Simulation summary

Task: estimate the DFT (LDA) result for Mn substituting for Ti at the (113) twin boundary in C54 TiSi2 (solute density 2.79 per nm², axis labels chosen so that a < b < c) (remark: the functionals differ on the solute's moment).
Answer: μ(Mn solute) 0.00 μ_B

Task: estimate the DFT (LDA) result for Mn at the Σ5 (310)[001] symmetric tilt grain boundary in fcc Ir (replacing Ir, 4.28 solute atoms per nm²) (remark: the solute changed the boundary's structure).
Answer: μ(Mn solute) 3.46 μ_B